a-InGaZnO4 model prepared by cooling at 270 K/ps, O atom (bonded to 1 In and 2 Ga; to 2 In and 2 Ga without the defect; 2.71 Å from the defect) at an O vacancy holding one H (charge -1; as H on metal; the missing O was bonded to 2 In and 2 Ga; nearest metals Ga at 2.1 Å, In at 2.4 Å, Ga at 2.4 Å, In at 2.8 Å and In at 3.2 Å) by LAK on r²SCAN geometries (remark: such values missed their lab check; a learned potential made the glass; it may ionize in a larger cell; metals trap two of the electrons, and in HSE06 such forms are almost never as stable as charge +1; includes a lasting rearrangement of the glass) -> quadrupole coupling C_Q of ¹⁷O 2.86 MHz